N2 adsorbed on amorphous SiO2 with 4.1 Si-CH3 per nm², coverage 0.69 per nm², intact; HSE06-D3//r2SCAN+rVV10 (remark: not checked against measurements; one small patch, and a learned potential made the glass); adsorption energy, negative when adsorption is favourable -0.22 eV
amorphous Si3N4 with 4.3 NH2 and 4.3 NH per nm², reaction [C5H7O2]* + WF6 → F* + [C5H7O2]WF5 at a full inhibitor layer of acetylacetone (enol) (bound by Hacac + NH2* → C5H7O2* + NH3; 3.4 per nm²), less one molecule per cell,, 1.16 nm² cell, gas at 10 Pa; transition-state theory on optB88-vdW//r2SCAN+rVV10 (remark: not checked against measurements; from a constrained structure, not a true saddle; its edge-sharing tetrahedra may be unusually reactive; one patch of a glass that a learned potential made; the slab has a lower form; with estimated vibrations); common logarithm of the net per-site reaction rate in s⁻¹ at 250 °C, competition from other reactions ignored -19.1; common logarithm of the net per-site reaction rate in s⁻¹ at 400 °C, competition from other reactions ignored -14.6; common logarithm of the net per-site reaction rate in s⁻¹ at 550 °C, competition from other reactions ignored -11.8